Computed values

- BaO8Sr3 [Fmmm, No. 69], under uniaxial strain of -3% in the [001] direction: LDA calculated minimum vertical band gap 1.980 eV